Compound & Symmetry & Method & Result \\
\hline
Sr$_3$Ca$_3$HfSn$_5$O$_{18}$ & #11 & HSE06 & volumetric mass density 6.27 g/cm^3; E$_{hull}$ (compound itself excluded from the hull) 74 meV per atom \\
Sc$_2$ZrN$_2$ & #71 & r²SCAN & volumetric mass density 4.88 g/cm^3; E$_{hull}$ (compound itself excluded from the hull) 70 meV per atom; Fermi-level density of states 0.51 per eV per atom \\
Fe$_3$Co$_3$Ga$_2$ & #47 & r²SCAN & volumetric mass density 8.55 g/cm^3; E$_{hull}$ (compound itself excluded from the hull) 61 meV per atom; cohesive energy of the solid 4.39 eV atom⁻¹; Fermi-level density of states 0.36 per eV per atom \\
Na$_2$PbNiO$_4$ & #13 & r2SCAN+U & volumetric mass density 6.58 g/cm^3; E$_{hull}$ (compound itself excluded from the hull) 14 meV per atom \\
FeRu$_5$B$_{12}$ & #25 & r²SCAN & volumetric mass density 7.26 g/cm^3; E$_{hull}$ (compound itself excluded from the hull) 23 meV per atom; cohesive energy of the solid 6.40 eV atom⁻¹; Fermi-level density of states 0.21 per eV per atom \\
Co$_2$GaRh$_3$S$_8$ & #166 & r2SCAN+rVV10 & volumetric mass density 5.25 g/cm^3; E$_{hull}$ (compound itself excluded from the hull) 7 meV per atom; cohesive energy of the solid 4.57 eV atom⁻¹ \\
InNbO3 & Pm-3m & r²SCAN & volumetric mass density 6.44 g/cm^3; cohesive energy of the solid 5.62 eV atom⁻¹; Fermi-level density of states 0.29 per eV per atom \\
Be$_2$HfO$_4$ & #21 & r²SCAN & volumetric mass density 7.19 g/cm^3; E$_{hull}$ (compound itself excluded from the hull) 300 meV per atom; cohesive energy of the solid 6.65 eV atom⁻¹ \\